First-principles data

compound, case, functional, remark, result
bare Ru(0001), "(1-ethyl-1,4-cyclohexadiene)(ethylbenzene)ruthenium adsorbed on a full inhibitor layer of acetylacetone (enol) (bound by Hacac → C5H7O2* + ½ H2; 2.5 per nm²), less one molecule per cell,, 1.57 nm² cell", transition-state theory on rev-vdW-DF2//r2SCAN+rVV10, not checked against measurements; with estimated vibrations, "Arrhenius activation energy Ea,des for desorption of the intact molecule, T = 250 °C 0.91 eV; common logarithm of k_des in s⁻¹ for the molecularly adsorbed species leaving intact at 150 °C 8.2; common logarithm of k_des in s⁻¹ for the molecularly adsorbed species leaving intact at 250 °C 10.3; common logarithm of k_des in s⁻¹ for the molecularly adsorbed species leaving intact at 350 °C 11.7"
amorphous SiO2 with 4.1 OH per nm², "tris(acetylacetonato)ruthenium adsorbed on a full inhibitor layer of (dimethylamino)trimethylsilane (bound by SiMe3(NMe2) + H* → SiC3H9* + C2H7N; 2.8 per nm²), less one molecule per cell,, 1.45 nm² cell", transition-state theory on optB88-vdW//r2SCAN+rVV10, not checked against measurements; crowded by its periodic images; one patch of a glass that a learned potential made; the slab has a lower form; with estimated vibrations, "Arrhenius activation energy Ea,des for desorption of the intact molecule, T = 250 °C 1.07 eV; common logarithm of k_des in s⁻¹ for the molecularly adsorbed species leaving intact at 150 °C 6.5; common logarithm of k_des in s⁻¹ for the molecularly adsorbed species leaving intact at 250 °C 9.0; common logarithm of k_des in s⁻¹ for the molecularly adsorbed species leaving intact at 350 °C 10.6"
clean W(110), "tetrakis(tert-butoxo)hafnium adsorbed on a full inhibitor layer of pyridine (bound by pyridine → C5H4N* + ½ H2; 4.7 per nm²), lateral cell area: 1.48 nm²", transition-state theory on r2SCAN+rVV10, not checked against measurements; with estimated vibrations, "Arrhenius activation energy Ea,des for desorption of the intact molecule, T = 250 °C 0.83 eV; log₁₀ of the Arrhenius prefactor for desorption of the intact molecule, in s⁻¹, at 250 °C 20.8; common logarithm of k_des in s⁻¹ for the molecularly adsorbed species leaving intact at 150 °C 10.9; common logarithm of k_des in s⁻¹ for the molecularly adsorbed species leaving intact at 250 °C 12.9"
β-Si3N4(0001) with 6.0 OH and 6.0 NH per nm², "butanethiol adsorbed, 1.50 nm² cell", transition-state theory on optB88-vdW//r2SCAN+rVV10, not checked against measurements; the slab has a lower form, "Arrhenius activation energy Ea,des for desorption of the intact molecule, T = 250 °C 0.60 eV; common logarithm of k_des in s⁻¹ for the molecularly adsorbed species leaving intact at 150 °C 9.9; common logarithm of k_des in s⁻¹ for the molecularly adsorbed species leaving intact at 250 °C 11.2; common logarithm of k_des in s⁻¹ for the molecularly adsorbed species leaving intact at 350 °C 12.2; common logarithm of k_des in s⁻¹ for the molecularly adsorbed species leaving intact at 450 °C 12.8"
amorphous HfO2 with 6.7 OH per nm², "H2O adsorbed on a full inhibitor layer of (dimethylamino)trimethylsilane (bound by SiMe3(NMe2) + H* → SiC3H9* + C2H7N; 2.5 per nm²), 1.19 nm² cell", transition-state theory on r2SCAN+rVV10, this method missed its lab check on layers' densities and losses; one patch of a glass that a learned potential made, "Arrhenius activation energy Ea,des for desorption of the intact molecule, T = 250 °C 0.91 eV; log₁₀ of the Arrhenius prefactor for desorption of the intact molecule, in s⁻¹, at 250 °C 16.5; common logarithm of k_des in s⁻¹ for the molecularly adsorbed species leaving intact at 150 °C 5.7; common logarithm of k_des in s⁻¹ for the molecularly adsorbed species leaving intact at 250 °C 7.8; common logarithm of k_des in s⁻¹ for the molecularly adsorbed species leaving intact at 350 °C 9.2; common logarithm of k_des in s⁻¹ for the molecularly adsorbed species leaving intact at 450 °C 10.2"
clean (100) surface of TiN, "SiH2I2 adsorbed, lateral cell area: 1.16 nm²", transition-state theory on r2SCAN+rVV10, not checked against measurements, "Arrhenius activation energy Ea,des for desorption of the intact molecule, T = 250 °C 2.49 eV; log₁₀ of the Arrhenius prefactor for desorption of the intact molecule, in s⁻¹, at 250 °C 16.5; common logarithm of k_des in s⁻¹ for the molecularly adsorbed species leaving intact at 150 °C -13.1; common logarithm of k_des in s⁻¹ for the molecularly adsorbed species leaving intact at 250 °C -7.4; common logarithm of k_des in s⁻¹ for the molecularly adsorbed species leaving intact at 350 °C -3.6; common logarithm of k_des in s⁻¹ for the molecularly adsorbed species leaving intact at 450 °C -0.8"
hydroxylated monoclinic ZrO2 (-111) surface with a bridging OH density of 4.5 nm⁻², "tetrakis(dimethylamido)hafnium adsorbed on a full inhibitor layer of butanal (bound by butanal + H* → C4H9O*; 3.0 per nm²), lateral cell area: 1.33 nm²", transition-state theory on optB88-vdW//r2SCAN+rVV10, not checked against measurements; with estimated vibrations, "Arrhenius activation energy Ea,des for desorption of the intact molecule, T = 250 °C 0.93 eV; common logarithm of k_des in s⁻¹ for the molecularly adsorbed species leaving intact at 150 °C 8.0; common logarithm of k_des in s⁻¹ for the molecularly adsorbed species leaving intact at 250 °C 10.2; common logarithm of k_des in s⁻¹ for the molecularly adsorbed species leaving intact at 350 °C 11.6"
"OH-covered Cu2O(100) (5.6 bridging OH per nm²), a model for native Cu oxide", "MoCl5 adsorbed on a full inhibitor layer of butanethiol (bound by BuSH + OH* → C4H9S* + H2O; 5.6 per nm²), lateral cell area: 1.43 nm²", transition-state theory on rev-vdW-DF2//r2SCAN+rVV10, "not checked against measurements; the adsorbed precursor is ionized, so this holds only at about one per cell; with estimated vibrations", "Arrhenius activation energy Ea,des for desorption of the intact molecule, T = 400 °C 0.62 eV; common logarithm of k_des in s⁻¹ for the molecularly adsorbed species leaving intact at 250 °C 10.6; common logarithm of k_des in s⁻¹ for the molecularly adsorbed species leaving intact at 400 °C 11.9; common logarithm of k_des in s⁻¹ for the molecularly adsorbed species leaving intact at 550 °C 12.8"
amorphous Al2O3 with 7.2 OH per nm², "bis(ethylcyclopentadienyl)ruthenium adsorbed on a full inhibitor layer of bis(dimethylamino)dimethylsilane (bound by SiMe2(NMe2)2 + H* → SiC4H12N* + C2H7N; 1.8 per nm²), less one molecule per cell,, 1.11 nm² cell", transition-state theory on HSE06-D3(BJ)//r2SCAN+rVV10, not checked against measurements; one patch of a glass that a learned potential made; the slab has a lower form; with estimated vibrations, "Arrhenius activation energy Ea,des for desorption of the intact molecule, T = 250 °C 1.16 eV; common logarithm of k_des in s⁻¹ for the molecularly adsorbed species leaving intact at 150 °C 4.3; common logarithm of k_des in s⁻¹ for the molecularly adsorbed species leaving intact at 250 °C 7.0; common logarithm of k_des in s⁻¹ for the molecularly adsorbed species leaving intact at 350 °C 8.8"
a-Ta2O5 (4.7 OH/nm²), "bis(ethylcyclopentadienyl)ruthenium adsorbed on a full inhibitor layer of aniline (bound by aniline + OH* → C6H6N* + H2O; 3.9 per nm²), lateral cell area: 1.27 nm²", transition-state theory on ωB97M-V//r2SCAN+rVV10, not checked against measurements; one patch of a glass that a learned potential made; the slab has a lower form; with estimated vibrations, "Arrhenius activation energy Ea,des for desorption of the intact molecule, T = 250 °C 0.76 eV; common logarithm of k_des in s⁻¹ for the molecularly adsorbed species leaving intact at 150 °C 9.1; common logarithm of k_des in s⁻¹ for the molecularly adsorbed species leaving intact at 250 °C 10.9; common logarithm of k_des in s⁻¹ for the molecularly adsorbed species leaving intact at 350 °C 12.1"
a-TiO2 (4.1 OH/nm²), "dicarbonyl(methylcyclopentadienyl)(nitrosyl)molybdenum adsorbed, lateral cell area: 1.46 nm²", transition-state theory on HSE06-D3(BJ)//r2SCAN+rVV10, not checked against measurements; one patch of a glass that a learned potential made, "Arrhenius activation energy Ea,des for desorption of the intact molecule, T = 250 °C 1.09 eV; common logarithm of k_des in s⁻¹ for the molecularly adsorbed species leaving intact at 150 °C 5.2; common logarithm of k_des in s⁻¹ for the molecularly adsorbed species leaving intact at 250 °C 7.7; common logarithm of k_des in s⁻¹ for the molecularly adsorbed species leaving intact at 350 °C 9.3; common logarithm of k_des in s⁻¹ for the molecularly adsorbed species leaving intact at 450 °C 10.5"
0.50 ML O/Mo(110) in the (2×1) phase (3-fold hollow sites), "(dimethylamino)trimethylsilane adsorbed, lateral cell area: 1.12 nm²", transition-state theory on optB88-vdW//r2SCAN+rVV10, not checked against measurements, "Arrhenius activation energy Ea,des for desorption of the intact molecule, T = 250 °C 0.79 eV; common logarithm of k_des in s⁻¹ for the molecularly adsorbed species leaving intact at 150 °C 9.7; common logarithm of k_des in s⁻¹ for the molecularly adsorbed species leaving intact at 250 °C 11.5; common logarithm of k_des in s⁻¹ for the molecularly adsorbed species leaving intact at 350 °C 12.7"
bare Co(0001), "tetrakis(dimethylamido)hafnium adsorbed on a full inhibitor layer of 3-hexyne (bound by hexyne → C6H9* + ½ H2; 3.4 per nm²), less one molecule per cell,, 1.47 nm² cell", transition-state theory on optB88-vdW//r2SCAN+rVV10, not checked against measurements; with estimated vibrations, "Arrhenius activation energy Ea,des for desorption of the intact molecule, T = 250 °C 0.93 eV; common logarithm of k_des in s⁻¹ for the molecularly adsorbed species leaving intact at 150 °C 8.0; common logarithm of k_des in s⁻¹ for the molecularly adsorbed species leaving intact at 250 °C 10.2; common logarithm of k_des in s⁻¹ for the molecularly adsorbed species leaving intact at 350 °C 11.6"
"a-Si2N2O with NH2, OH and NH surface densities of 1.7, 3.4 and 3.4 nm⁻²", "tricarbonyl(trimethylenemethane)ruthenium adsorbed on a full inhibitor layer of (dimethylamino)trimethylsilane (bound by SiMe3(NMe2) + H* → SiC3H9* + C2H7N; 2.5 per nm²), less one molecule per cell,, lateral cell area: 1.18 nm²", transition-state theory on optB88-vdW//r2SCAN+rVV10, not checked against measurements; one patch of a glass that a learned potential made; the slab has a lower form; with estimated vibrations, "Arrhenius activation energy Ea,des for desorption of the intact molecule, T = 250 °C 0.68 eV; common logarithm of k_des in s⁻¹ for the molecularly adsorbed species leaving intact at 150 °C 9.5; common logarithm of k_des in s⁻¹ for the molecularly adsorbed species leaving intact at 250 °C 11.1; common logarithm of k_des in s⁻¹ for the molecularly adsorbed species leaving intact at 350 °C 12.1"